Calculated properties

| compound | symmetry | case | method | remark | formation energy [eV] |
|---|---|---|---|---|---|
| ZrIn6 | Fm-3m | neutral In vacancy, 28-atom cell, In-rich | HSE06 | doubtful: it includes the strain energy of another functional's geometry | -0.02 |
| Ti$_{6}$RuCu$_{5}$ | P4mm | V$_{\mathrm{Cu}}^{×}$ (site 3 of 5), pure-element reservoirs, 48-atom supercell | PET-OMat-S (machine-learned potential) | - | 1.20 |
| SnSi$_{5}$ | Cmc2$_{1}$ | V$_{\mathrm{Sn}}^{×}$, 36-site supercell, μ_Si at the Si-rich limit | PET-OMat-S (machine-learned potential) | - | 3.47 |
| gallium sesquiselenide | I4$_{1}$md | V$_{\mathrm{Se}}^{×}$ (3-fold site), 40-site supercell, μ_Ga at the Ga-rich limit | r2SCAN+rVV10 | - | 1.16 |
| ordered BiSbS$_{1.5}$Se$_{1.5}$ | - | S$_{\mathrm{Bi}}^{×}$ (3-fold site) in a sheet, pure-element reservoirs, 30-atom supercell | r2SCAN | - | 1.57 |
| Zr$_{2}$PdAu$_{3}$ | P4mm | Pd$_{\mathrm{Au}}^{×}$ (next to 5 Au and 5 Zr), pure-element reservoirs, 24-atom supercell | r2SCAN | - | -0.48 |
| NaHgBiF$_{6}$ | P3 | V$_{\mathrm{F}}^{×}$ (next to 2 Bi, 8 F, 1 Hg and 1 Na), pure-element reservoirs, 27-atom supercell | HSE06 | doubtful: it includes the strain energy of another functional's geometry | 4.05 |
| Ta$_{6}$AlGe | Pm$\bar{3}$ | Ge$_{\mathrm{Ta}}^{×}$, pure-element reservoirs, 32-atom supercell | PBEsol | - | -0.28 |
| Hf$_{3}$Rh$_{2}$In$_{3}$ | P31m | V$_{\mathrm{In}}^{×}$, pure-element reservoirs, 48-atom supercell | rev-vdW-DF2 | doubtful: it includes the strain energy of another functional's geometry | 2.19 |
| HfZr$_{2}$TaSe$_{8}$ | P2/m | V$_{\mathrm{Se}}^{×}$ (next to 2 Hf and 1 Zr), pure-element reservoirs, 24-atom supercell | optB88-vdW | - | 3.81 |
| Hf$_{6}$PtIn$_{2}$ | P$\bar{6}$2m | B$_{\mathrm{i}}^{×}$, pure-element reservoirs, 27-atom supercell | PBEsol | - | 0.28 |
| La$_{2}$Zr$_{2}$GeO$_{9}$ | C2/m | Ge$_{\mathrm{Zr}}^{×}$ (site 1 of 2), pure-element reservoirs, 28-atom supercell | r2SCAN+rVV10 | - | 5.22 |
| Cu$_{2}$HfSe$_{3}$ | P2$_{1}$/m | V$_{\mathrm{Cu}}^{×}$ (9-fold site), pure-element reservoirs, 24-atom supercell | HSE06+D3(BJ) | doubtful: it includes the strain energy of another functional's geometry | 0.66 |
| Zr$_{5}$Sn$_{3}$C | P6$_{3}$/mcm | V$_{\mathrm{Zr}}^{×}$ (8-fold site), pure-element reservoirs, 36-atom supercell | PBEsol | - | 1.92 |
| Sr$_{2}$MgGa$_{3}$Sn$_{4}$ | P$\bar{4}$m2 | V$_{\mathrm{Sn}}^{×}$ (site 3 of 3), pure-element reservoirs, 30-atom supercell | PBEsol | doubtful: a label or description may not fit the structure that was computed | 0.59 |
| ScRuPtSn | I$\bar{4}$m2 | Ru$_{\mathrm{Sc}}^{×}$, pure-element reservoirs, 32-atom supercell | HSE06 | doubtful: it includes the strain energy of another functional's geometry | 3.23 |
| NbCrN | P4/nmm | N$_{\mathrm{Cr}}^{×}$, pure-element reservoirs, 24-atom supercell | PBEsol | - | 1.65 |
| Pb$_{3}$CdSn$_{3}$Te$_{7}$ | P1 | Pb$_{\mathrm{Te}}^{×}$ (site 4 of 7), pure-element reservoirs, 28-atom supercell | r2SCAN-L | doubtful: it includes the strain energy of another functional's geometry | 2.01 |
| SnSi$_{5}$C$_{3}$Ge$_{3}$ | Pmm2 | Sn$_{\mathrm{Si}}^{×}$ (site 4 of 5), pure-element reservoirs, 48-atom supercell | r2SCAN+SOC | doubtful: it includes the strain energy of another functional's geometry | 0.70 |
| Au1 Ir2 Te4 | Fd-3m | neutral Te vacancy defect (VTe), 56-site supercell, all Δμ = 0 relative to the elemental phases | optB86b-vdW | doubtful: it includes the strain energy of another functional's geometry | 2.93 |
| ScRuGa | P-62m | neutral Sc-on-Ru antisite, 27-atom cell, from the pure elements | HSE06 | doubtful: it includes the strain energy of another functional's geometry | 1.19 |
| CaMgCu | Pbcm | Ca$_{\mathrm{i}}^{×}$, pure-element reservoirs, 24-atom supercell | LDA | doubtful: it includes the strain energy of another functional's geometry | 1.93 |
| Fe$_{5}$GaAl$_{2}$ | I4/mmm | V$_{\mathrm{Al}}^{×}$, pure-element reservoirs, 32-atom supercell | r2SCAN | doubtful: it relaxed to a cell whose proportions differ from the given one's by over 8% | 2.02 |
| GeSi$_{7}$C$_{7}$Sn | Cm | Si$_{\mathrm{C}}^{×}$ (site 2 of 7), pure-element reservoirs, 48-atom supercell | PET-OMat-S (machine-learned potential) | - | 2.80 |